DFT results

Within rev-vdW-DF2, the band of the O-H stretch of hydrogen-bonded OH2 bonded to Y (one mode per cell) at the reacting site before the step Y-O-H* + HfCl4 → Y-O-HfCl3* + HCl (earlier: YCp3 binds at O-H and loses Cp as CpH, then H2O replaces the grafted group's Cp with OH, releasing CpH (twice)) on α-cristobalite SiO2(101) with a single-silanol density of 4.9 nm⁻² (supercell cross-section 1.6 nm²) (remark: such values missed their lab check in r2SCAN+rVV10; one OH had gained or lost an atom beforehand, which the equation doesn't show) is found to have a harmonic normal-mode frequency of 3072 1/cm.
A Ga atom (bonded to 4 O at 1.84 to 1.89 Å) in amorphous In-Ga-O with In:Ga = 1:1 (defect-free, melt-quenched sample 5) was studied in r²SCAN (remark: such values missed their lab check; a learned potential made the glass), where its gallium-71 quadrupolar coupling C_Q equals 9.1 MHz and its η (EFG) equals 0.45.
A Co atom occupying a La lattice site (Co(La)) in hexagonal La2O3 (P-3m1) was studied in HSE06, where its nearest-neighbour Co–O distance, charge state 0 equals 1.81 angstrom, its off-center distance of the Co dopant, charge state 0 equals 0.75 angstrom, its nearest-neighbour Co–O distance, charge state -1 equals 1.98 angstrom, its off-center distance of the Co dopant, charge state -1 equals 0.80 angstrom, its nearest-neighbour Co–O distance, charge state -2 equals 1.90 angstrom and its off-center distance of the Co dopant, charge state -2 equals 1.09 angstrom.
Within r²SCAN+rVV10//rev-vdW-DF2, the reaction WF6(g) + 3 HCOOH(g) → W(s) + 3 CO2(g) + 6 HF(g) (remark: this method missed its lab check, putting depositions too far uphill) is found to have a ZPE-uncorrected reaction energy (electronic energies only) of 3.14 eV, a ΔG at 200 °C with each gas at 1 bar of -0.21 eV, a ΔG at 300 °C with each gas at 1 bar of -0.86 eV and a ΔG at 400 °C with each gas at 1 bar of -1.52 eV.
Sb-doped Σ7 (321)[-111] symmetric tilt grain boundary in bcc Mo (Γ = 1/0.93 atoms/nm²) was studied in r²SCAN (remark: not checked against measurements), where its free-surface segregation energy, ΔE_seg^FS, relative to substitutional solute in bulk Mo, with the solute where cleavage leaves it (negative = segregation favored) equals -2.43 eV.
Within rev-vdW-DF2, the bond scission of adsorbed CH3C(CH2)O that gives CH3C(CH)O* and H* on platinum (111) is found to have a C–H distance in the transition state, breaking bond of 1.52 angstrom, a magnitude of the TS imaginary frequency with the slab atoms held fixed of 742 1/cm, a Bader charge on the adsorbate in the transition state (net) of -0.09 e and a ZPE difference between transition state and initial state of -0.13 eV.
Within rev-vdW-DF2, adsorbed Rh(C2H4)2(acac) on rhodium (211) carrying 4.5 Si adatoms/nm² (1.78 nm² cell, acac: acetylacetonate) is found to have a shortest adsorbate-to-substrate Rh–Si bond distance of 2.28 angstrom, a shortest adsorbate-to-substrate C–Si bond distance of 1.91 angstrom, a shortest adsorbate-to-substrate C–Rh bond distance of 2.11 angstrom, a shortest adsorbate-to-substrate O–Si bond distance of 1.74 angstrom, a shortest adsorbate-to-substrate O–Rh bond distance of 2.19 angstrom and a r_max(Rh–C), adsorbate-internal bonds of 2.22 angstrom.
A C atom (in a molecule with no bond to the surface; bonded to 3 H and O; one of 3 alike) of intact adsorbed SiPh(OMe)3 on β-Si3N4(0001) (6.0 NH2/nm², 6.0 NH/nm²) (adsorption density 0.67 nm⁻²) was studied in HSE06 ΔSCF on r²SCAN+rVV10 geometries (remark: its lab check passed, but had no case like this), where its C 1s core ionization energy (relative to the vacuum level of the surface with no adsorbate, calibrated using one experimental peak) equals 291.30 eV.
Within HISS, near-interfacial oxygen vacancy in the HfSiO4/Si(001) system (2.7 Å into the amorphous HfSiO4 from interface 1, the upper (001) face of Si against HfSiO4, total charge 0, reaction: the O vacancy + H2 → 2 H on its cations) (remark: one path at one site in one model; an end point may not be fully relaxed; more than one step, with one saddle converged; the path dips below its end; the end differs between HSE06 and r2SCAN; not checked against measurements) is found to have a barrier height for the reverse reaction of 1.67 eV.
interstitial H near the orthorhombic Hf0.5Zr0.5O2(100)/amorphous SiO2 interface (6.2 Å into the orthorhombic Hf0.5Zr0.5O2 from interface 2, bonded to 1 O at charge +1, bonded to 1 Hf + 1 Zr at charge -1, Fermi level at the VBM of orthorhombic Hf0.5Zr0.5O2, against H2 molecules) was studied in r²SCAN (remark: one site in one model; not checked against measurements), where its formation energy, charge state -1 equals 4.17 eV.
The O–Be complex (O(C)–Be(C)) in C (Fd-3m) (total magnetic moment 1 μB for q = +1 and 0 μB for q = 0) was studied in HISS + one-dimensional multiphonon theory with HSE06 coupling (remark: from an extrapolated curve; such values missed their lab check badly, and real capture can be far faster), where its direct MPE hole capture cross section at 300 K (initial charge 0) equals 2.2e-14 cm².
Within r²SCAN, the 12 O atoms (those within 4 Å of the defect) at an O vacancy (charge +2; the missing O was bonded to 1 In, 1 Ga and 1 Zn; nearest metals Zn at 1.9 Å, In at 2.2 Å, Zn at 2.5 Å, Ga at 3.1 Å and Zn at 3.4 Å) in a-InGaZnO4 obtained at a quenching rate of 270 K ps⁻¹ (remark: not checked against measurements; a learned potential made the glass; includes a lasting rearrangement of the glass; without the cell's charged background, about 0.2 eV higher per unit of positive charge) is found to have a mean initial-state O 1s core-level shift (CLS) in binding energy vs. the same atoms without the defect of 0.26 eV.
Within HSE06, Sr on Sb's site in orthorhombic Sb2Se3 (Pnma) (on the 4c site with 6 Se neighbours at a mean 2.95 Å) is found to have a nearest-neighbour Sr–Se distance, charge state +1 of 3.05 angstrom, an off-center distance of the Sr dopant, charge state +1 of 0.73 angstrom, a nearest-neighbour Sr–Se distance, charge state -1 of 3.07 angstrom and an off-center distance of the Sr dopant, charge state -1 of 0.46 angstrom.
The Li–Al complex (Li(Ga)–Al(Ga)) in monoclinic Ga2O3 (charge 0, spin 1, on the Ga site with 4 O at a mean 1.84 Å and the Ga site with 6 O at a mean 2.00 Å, about C1 symmetry, nucleus: Ga with 4 O at 1.81 to 1.89 Å, 1.89 Å from the atom with the most spin) was studied in PBEsol on HSE06 geometries (remark: the isotropic part lacks core polarization), where its isotropic hf interaction constant a of ⁶⁹Ga equals -35.6 MHz and its dipolar hyperfine coupling T(⁶⁹Ga) (A∥ = A_iso + 2T) equals 0.70 MHz.
a bilayer of GaSe-type In2SSe (S-In-In-Se from the bottom) on GaSe-type In2SSe (Se-In-In-S from the bottom) in AbbA AccA stacking (sites lettered from the bottom, anions in capitals) was studied in LDA (remark: not checked against measurements), where its ΔE relative to AbbA BaaB stacking equals 81.82 meV per unit cell and its interlayer gap Δz between the interfacial atomic planes equals 3.653 angstrom.
a NiAl(001)/PbZr0.5Ti0.5O3(001)/NiAl(001) capacitor (P4mm film, Ni-terminated electrodes) under short-circuit boundary conditions (17 cation planes thick, ending in (Zr,Ti)O2, ordered alloy, CsCl-type NiAl strained to fit the film, abrupt single-domain model) was studied in LDA on r²SCAN+rVV10 geometries (remark: not checked against measurements; carriers spilled into the film in r2SCAN+rVV10, so barriers and fields reflect a pinned band edge, not the interface), where its out-of-plane E-field in the film (negative if depolarizing) equals -3.6 MV/cm.